First-principles data

| Crystal | Space group | Case | Theory | Remark | Pairing energy for Al_Hf^• + Zr_Hf^× ⇌ (Al_Hf-Zr_Hf)^• (energy cost of separating the pair) [eV] |
|---|---|---|---|---|---|
| monoclinic HfO2 | P2_1/c | Al_Hf–Zr_Hf complex | PBE0 | the host may rearrange around Al_Hf–Zr_Hf(+1); the host may rearrange around Al_Hf(+1) | 0.02 |